Calculated properties

| Formula | Case | Theory | Remark | Result |
|---|---|---|---|---|
| intermediate in the aqueous oxidation of the Si-Si bond of SiH(SiH3)F-SiH3 (a cluster model of silicon) by peracetic acid | 3 further explicit waters, etchant at 1 mol/L, multistep oxidation; at this point: adduct | B3LYP-D4/C-PCM | - | Si-Si distance (bond to the leaving group) 2.359 Å; Si-O distance (new bond) 1.982 Å; angle between the new bond and the bond to the leaving group 91 degrees |
| tailed-C7 adsorbed on Mo(110) | tailed-C7: a ring of six bare carbon atoms with a seventh on it | rev-vdW-DF2 | - | net Bader charge on the adsorbate -3.32 e; work function change on adsorption (one adsorbate per 1.12 nm²) 0.11 eV; highest harmonic wavenumber of the adsorbate 1144 cm-1 |
| one V atom on free-standing monolayer 1T-PtSe2 with two Se vacancies, one in each face and as close as they can be | where it lands | r2SCAN+rVV10 | - | Bader charge of V 1.24 e; Hirshfeld moment of V 1.48 μB; net spin moment 1 μB; shortest V-Pt distance 2.36 Å |
| isolated neutral Na–Fe diatomic system | lowest electronic state found | scalar-relativistic r2SCAN | - | highest occupied orbital energy (1.6 Å apart) -3.61 eV; highest occupied orbital energy (1.8 Å apart) -3.35 eV; highest occupied orbital energy (2 Å apart) -3.05 eV; highest occupied orbital energy (2.2 Å apart) -2.78 eV; highest occupied orbital energy (2.4 Å apart) -2.55 eV |
| clean Ru(0001) | reaction Hf(NMe2)4 → Hf(NMe2)3* + NMe2* (Hf(NMe2)4 = tetrakis(dimethylamido)hafnium) at a full inhibitor layer of C6H6 (bound by C6H6 → C6H6*; 2.5 per nm²), 1.57 nm² cell, gas at 10 Pa | transition-state theory on rev-vdW-DF2//r2SCAN+rVV10 | not checked against measurements; from a constrained structure, not a true saddle; includes a rearrangement of the surface; the inhibitors move aside, over an unknown barrier; with estimated vibrations | log10 of the rate constant of the reaction from the adsorbed state in s⁻¹ (250 °C) -7.5 |
| aqueous cleavage of the Si-O bond of SiH-O at a corner of the cage Si4O6, whose other corners bear H (a cluster model of hydrogen silsesquioxane) by HF2⁻ | 3 further explicit waters, etchant at 1 mol/L, associative path | ωB97M-V/SMD//B3LYP-D4 | this method missed its lab check; the change with temperature is unreliable; rough, as its top isn't a saddle | Gibbs energy barrier at 80 °C (largest rise from the reactants or any minimum reached first) 42.8 kJ/mol; log10 of the Eyring rate per bond in s⁻¹ (80 °C, 1 mol/L of etchant) 6.5 |
| amorphous multicomponent oxide with In, Ga and Zn cations in a mole ratio of 3:1:2 | O atom (bonded to 1 In and 3 Zn; 3.79 Å from the defect) at an O vacancy holding one H (charge +1; as H on metal; the missing O was bonded to 2 In and 1 Ga; nearest metals In at 2.0 Å, In at 2.4 Å, Ga at 2.4 Å, Ga at 3.2 Å and Zn at 3.5 Å) | DFT-r2SCAN | not checked against measurements; a learned potential made the glass; without the cell's charged background, about 0.2 eV higher per unit of positive charge; with the core hole its sign may differ | initial-state O 1s binding-energy shift (relative to its element's mean in the defect-free film) 0.12 eV; initial-state O 1s binding-energy shift (relative to the same atom without the defect) 0.14 eV |
| the reaction Ta(CH3OH)(NH2)* → Ta(NH2)* + CH3OH* on N-terminated ε-TaN(10-11) | - | rev-vdW-DF2 | this method missed its lab check | activation barrier from the adsorbed reactant 0.73 eV |
| SiHCl3 + H2O2 → SiCl3OOH + H2 (gas-phase protonolysis) | - | ωB97M-V//ωB97X-D3(BJ) | - | reaction enthalpy at 298 K -82.4 kJ/mol; Gibbs energy of reaction at 100 °C and 1 bar -69.2 kJ/mol; Gibbs energy of reaction at 200 °C and 1 bar -66.1 kJ/mol; Gibbs energy of reaction at 300 °C and 1 bar -63.3 kJ/mol; Gibbs energy of reaction at 400 °C and 1 bar -60.8 kJ/mol |
| GaN | interstitial Co (Co(i)), charge +2, spin 3/2, about C3v symmetry, nucleus: N with 4 Ga at 1.98 to 2.00 Å, 2.41 Å from the atom with the most spin, mean of 3 alike | DFT-HSE06 | - | isotropic ¹⁴N hyperfine coupling a 4.74 MHz; axial ¹⁴N hyperfine coupling b (A∥ = a + 2b) 1.14 MHz; quadrupole coupling eQVzz/h of ¹⁴N -0.65 MHz; field-gradient asymmetry η 0.01; net spin on the atom (in its Voronoi cell) 0.047 electrons; net s spin on the atom (in its PAW sphere) 0.005 electrons |
| rocksalt MgO with 2 Mg replaced by Be in a supercell of 16 formula units | one quasi-random cell, (111) film at +1% biaxial strain, space group P1, pseudocubic axes a ≤ b ≤ c | DFT (LDA) | the same calculation in r2SCAN+rVV10 missed its lab check; r2SCAN+rVV10 missed a lab check of how strain shifts anatase's soft mode | soft-mode frequency along a 398 cm-1; soft-mode frequency along b 445 cm-1; soft-mode frequency along c 395 cm-1; soft-mode share of the ionic permittivity along a 0.10; soft-mode share of the ionic permittivity along b 0.23; soft-mode share of the ionic permittivity along c 0.29 |
| isolated neutral Ne–Sb diatomic system | lowest electronic state found, relative to the separate atoms | scalar-relativistic CCSD(T) | not checked against measurements | interaction energy (0.2 Å apart) 9267.1 eV; interaction energy (0.25 Å apart) 5704.5 eV; interaction energy (0.3 Å apart) 3766.2 eV; interaction energy (0.35 Å apart) 2629.0 eV; interaction energy (0.4 Å apart) 1886.0 eV; interaction energy (0.45 Å apart) 1365.5 eV |